Computed values

When Rb2MnP2S6 (space group #14) is calculated with r2SCAN+rVV10 and HSE06, the static dielectric constant κ is 7.9. When Ag2CdSiTe2Se2 (space group #5) is calculated with r2SCAN+rVV10, the formation energy per atom is -0.29 eV/atom. When monoclinic Rb2MoO4 is calculated with r²SCAN, the optical dielectric constant is 2.60, the ε_ionic is 3.76, the optical index n is 1.61, the birefringence δ is 0.015, the normal-incidence reflectivity from ε∞ is 0.055 and the electronic polarisability is 11.8 Å³ per formula unit. When electrons as charge carriers in ZnIn3AsTe4 (space group #1) is calculated with r2SCAN + SOC, the maximum power factor divided by relaxation time at 300 K with a Seebeck coefficient magnitude of at least 100 μV/K is 1.2 ×10¹⁰ W/(m K² s) and the maximum power factor divided by relaxation time at 600 K with a Seebeck coefficient magnitude of at least 100 μV/K is 22 ×10¹⁰ W/(m K² s). When Na2PdP2O7 (space group #15) is calculated with r²SCAN (remark: without LO-TO splitting), the highest Γ-point phonon frequency is 1199 cm⁻¹. We ran r²SCAN on AlAs and found that its upper limit of the phonon spectrum is 399 cm⁻¹, its highest zone-center longitudinal optical phonon frequency is 399 cm⁻¹, its first moment of the normalized phonon density of states is 240 cm⁻¹, its Debye temperature θD from the average phonon frequency is 460 K, its largest gap in the phonon spectrum is 112 cm⁻¹ and its zero-point energy (ZPE) is 44.6 meV atom⁻¹. Experimentally, it has a zone-centre LO phonon of 404 cm⁻¹ (300 K) and a Debye temperature of 400 K (sphalerite). When holes in NaCu2NbS4 (space group Ama2) is calculated with r2SCAN + SOC, the thermoelectric power (TEP) at 600 K with doping of 1e+18 per cubic centimetre is 758 μV K⁻¹, the thermoelectric power (TEP) at 600 K with doping of 1e+19 per cubic centimetre is 559 μV K⁻¹, the thermoelectric power (TEP) at 600 K with doping of 1e+20 per cubic centimetre is 362 μV K⁻¹ and the thermoelectric power (TEP) at 600 K with doping of 1e+21 per cubic centimetre is 168 μV K⁻¹. We ran r²SCAN on B 1s in rhombohedral B4C (reference: ZrB2, in space group 191) and found that its EB referred to the valence-band maximum (VBM) is 186.73 eV, its core-level shift is -1.17 eV, its initial-state contribution to the core-level shift is -1.89 eV and its core-hole screening contribution to the binding energy shift is 0.71 eV. When In2SbP (space group I-42d) is calculated with HSE06 + SOC, the σaa/τ at zero doping and T = 600 K is 0.0029 ×10¹⁸ per Ω m s, the σaa/τ at zero doping and T = 900 K is 0.053 ×10¹⁸ per Ω m s, the ratio of c-axis electrical conductivity to relaxation time at 600 K without doping is 0.0032 ×10¹⁸ per Ω m s and the ratio of c-axis electrical conductivity to relaxation time at 900 K without doping is 0.057 ×10¹⁸ per Ω m s. We ran r2SCAN+U on Ca2MoO4 (space group #61) (absolute temperature 300 K) and found that its frequency at 50% cumulative lattice thermal conductivity is 77 cm⁻¹ and its frequency at 90% cumulative lattice thermal conductivity is 216 cm⁻¹. When electrons as charge carriers in GeO2 (space group #40) is calculated with HSE06 + SOC, the thermoelectric power (TEP) at 900 K with doping of 1e+18 per cubic centimetre is -544 μV K⁻¹, the thermoelectric power (TEP) at 900 K with doping of 1e+19 per cubic centimetre is -347 μV K⁻¹ and the thermoelectric power (TEP) at 900 K with doping of 1e+20 per cubic centimetre is -164 μV K⁻¹. We ran r²SCAN on cuprostibite (Cu2Sb) and found that its percent change in lattice parameter a per 1% change in volume is 0.40 and its percent change in lattice parameter c per 1% change in volume is 0.20. When holes in BaCa2Y6O12 (space group P-6) is calculated with r2SCAN + SOC (remark: The holes are so heavy that they may hop rather than move in bands, which the calculation assumes), the (PF/τ)_max (300 K) is 12 ×10¹⁰ W/(m K² s), the (PF/τ)_max (600 K) is 16 ×10¹⁰ W/(m K² s) and the (PF/τ)_max (900 K) is 16 ×10¹⁰ W/(m K² s). We ran HSE06 on p-type carriers in PuBr3-type DyCl3 and found that its (PF/τ)_max (300 K) is 8.6 ×10¹⁰ W/(m K² s), its (PF/τ)_max (600 K) is 21 ×10¹⁰ W/(m K² s) and its (PF/τ)_max (900 K) is 34 ×10¹⁰ W/(m K² s). When p-type carriers in alpha-GaPO4 is calculated with HSE06 + SOC (remark: The holes are so heavy that they may hop rather than move in bands, which the calculation assumes), the thermoelectric power (TEP) at 900 K with doping of 1e+18 per cubic centimetre is 889 μV K⁻¹, the thermoelectric power (TEP) at 900 K with doping of 1e+19 per cubic centimetre is 691 μV K⁻¹, the thermoelectric power (TEP) at 900 K with doping of 1e+20 per cubic centimetre is 493 μV K⁻¹ and the thermoelectric power (TEP) at 900 K with doping of 1e+21 per cubic centimetre is 294 μV K⁻¹. We ran r2SCAN+rVV10 on Cs3Lu2Cl9 (space group #167) (absolute temperature 300 K) and found that its lattice contribution to the thermal conductivity parallel to a is 0.46 W m⁻¹ K⁻¹, its phonon thermal conductivity along b is 0.46 W m⁻¹ K⁻¹ and its lattice thermal conductivity along the c axis is 0.45 W m⁻¹ K⁻¹.